Simulation summary

1. SiGe (F-43m) with Cd on 3.12% of the Si sites (7.3×10²⁰ cm⁻³), ordered alloy, periodic array of neutral dopants, at the undoped r2SCAN lattice, no spin-orbit coupling: TASK on r²SCAN geometries (remark: not checked against measurements; its carriers are neither clearly free nor bound) total magnetic moment per dopant 0.20 μ_B, Cd magnetic moment 0.02 μ_B, spin moment on the atoms adjacent to Cd 0.05 μ_B